Formula	Symmetry	Method	Remark	Calculated electronic band gap [eV]
Cs4La3NpS8	R-3m	HSE	-	1.91
orthorhombic CsMnS3U	No. 63	HSE	-	0.00
orthorhombic BaMn2O6Tb	No. 65	HSE	4f levels left out	0.00
cubic EuPd3	No. 221	r²SCAN	-	0.00